{"compound": "tetragonal BePbZnCdS4", "space_group": "I-4, #82", "method": "PET-OMat-S (machine-learned potential)", "remark": "doubtful: the cell and its end members may not have kept one structure", "enthalpy of mixing ΔH_mix from the I-42m end members BePbZn2S4 and BePbCd2S4 [meV/atom]": -5.477}